Calculated properties

Mn-doped 2H-MoSe2 (P63/mmc) with 4.17% of Mo sites substituted (6.7×10²⁰ cm⁻³), bulk layered crystal, periodic array of neutral dopants, at the undoped r2SCAN+rVV10 lattice, site symmetry mm2, no spin-orbit coupling | TASK on r²SCAN+rVV10 geometries (remark: not checked against measurements; another form is close in energy, and other methods may prefer it) | magnetic moment per impurity atom 1 μB | magnetic moment of the manganese atom 3.06 μB | contribution of Mn's neighbours to the magnetic moment -0.66 μB
Ge-doped AlP (F-43m, 3.8×10²⁰ cm⁻³, 1.56% of P sites substituted), periodic array of neutral dopants, at the undoped r2SCAN lattice, site symmetry 3m, no spin-orbit coupling | TASK on r²SCAN geometries (remark: not checked against measurements; another form is close in energy, and other methods may prefer it) | magnetic moment per impurity atom 1 μB | magnetic moment of the germanium atom 0.23 μB | contribution of Ge's neighbours to the magnetic moment 0.09 μB
Cd-doped SiGe (F-43m, 3.7×10²⁰ cm⁻³, 1.56% of Si sites substituted), ordered alloy, periodic array of neutral dopants, at the undoped r2SCAN lattice, no spin-orbit coupling | TASK on r²SCAN geometries (remark: not checked against measurements; its carriers are neither clearly free nor bound) | magnetic moment per impurity atom 0.50 μB | magnetic moment of the cadmium atom 0.04 μB | contribution of Cd's neighbours to the magnetic moment 0.12 μB
3C-SiC (F-43m) at a substitutional Zn doping level of 7.6×10²⁰/cm³ (1.56% of Si sites), periodic array of neutral dopants, at the undoped r2SCAN lattice, no spin-orbit coupling | LAK on r²SCAN geometries (remark: not checked against measurements) | magnetic moment per impurity atom 2 μB | magnetic moment of the zinc atom 0.18 μB | contribution of Zn's neighbours to the magnetic moment 0.66 μB
beryllium-doped 4H-SiC (P6_3mc) containing 3.0×10²¹ cm⁻³ of substitutional Be_C (6.25% of that sublattice), periodic array of neutral dopants, site beside 4 Si (quasi-cubic), at the undoped r2SCAN lattice, site symmetry 3m, no spin-orbit coupling | HSE06 on r²SCAN geometries (remark: not checked against measurements; another form is close in energy, and other methods may prefer it) | magnetic moment per impurity atom 0.22 μB | magnetic moment of the beryllium atom 0.05 μB | contribution of Be's neighbours to the magnetic moment 0.04 μB
HfS2 (P-3m1) with Nb on 11.1% of the Hf sites (1.7×10²¹ cm⁻³), bulk layered crystal, periodic array of neutral dopants, at the undoped r2SCAN+rVV10 lattice, no spin-orbit coupling | HSE06 on r²SCAN+rVV10 geometries (remark: not checked against measurements; unreliable, as the coarse k-mesh may polarize the carriers falsely; its carriers are neither clearly free nor bound) | magnetic moment per impurity atom 1 μB | magnetic moment of the niobium atom 0.62 μB | contribution of Nb's neighbours to the magnetic moment -0.02 μB
InAlP2 (P-4m2) with 6.25% of the P sites occupied by Ge (1.4×10²¹ cm⁻³), ordered alloy, periodic array of neutral dopants, at the undoped r2SCAN lattice, no spin-orbit coupling | LAK on r²SCAN geometries (remark: not checked against measurements; its carriers are neither clearly free nor bound) | magnetic moment per impurity atom 1 μB | magnetic moment of the germanium atom 0.21 μB | contribution of Ge's neighbours to the magnetic moment 0.14 μB
HfS2 in space group P-3m1 doped to 3.1×10²⁰ cm⁻³ with V on the Hf sublattice (2.08% of sites), bulk layered crystal, periodic array of neutral dopants, at the undoped r2SCAN+rVV10 lattice, no spin-orbit coupling | r²SCAN on r²SCAN+rVV10 geometries (remark: not checked against measurements) | magnetic moment per impurity atom 1 μB | magnetic moment of the vanadium atom 1.08 μB | contribution of V's neighbours to the magnetic moment -0.11 μB
InAlP2 (P-4m2) with Sn on 6.25% of the Al sites (6.8×10²⁰ cm⁻³), ordered alloy, periodic array of neutral dopants, at the undoped r2SCAN lattice, no spin-orbit coupling | HSE06 on r²SCAN geometries (remark: not checked against measurements) | magnetic moment per impurity atom 1 μB | magnetic moment of the tin atom 0.17 μB | contribution of Sn's neighbours to the magnetic moment 0.33 μB
InGaZnO4 (R3m) with Re on 11.1% of the Zn sites (1.4×10²¹ cm⁻³), crystal with Ga and Zn in separate layers, periodic array of neutral dopants, at the undoped r2SCAN lattice, site symmetry 1, no spin-orbit coupling | LAK on r²SCAN geometries (remark: not checked against measurements; another form is close in energy, and other methods may prefer it) | magnetic moment per impurity atom 3.97 μB | magnetic moment of the rhenium atom 3.00 μB | contribution of Re's neighbours to the magnetic moment 0.41 μB
MgZnO2 (Pmc2₁) with 12.5% Nb substitution for Mg (2.6×10²¹ cm⁻³), ordered alloy, periodic array of neutral dopants, at the undoped r2SCAN lattice, no spin-orbit coupling | TASK on r²SCAN geometries (remark: not checked against measurements) | magnetic moment per impurity atom 2.12 μB | magnetic moment of the niobium atom 1.58 μB | contribution of Nb's neighbours to the magnetic moment 0.01 μB
GaAs (F-43m) with Ti on 3.12% of the Ga sites (6.9×10²⁰ cm⁻³), periodic array of neutral dopants, at the undoped r2SCAN lattice, site symmetry -42m, no spin-orbit coupling | r²SCAN (remark: not checked against measurements; another form is close in energy, and other methods may prefer it) | magnetic moment per impurity atom 1 μB | magnetic moment of the titanium atom 0.83 μB | contribution of Ti's neighbours to the magnetic moment -0.07 μB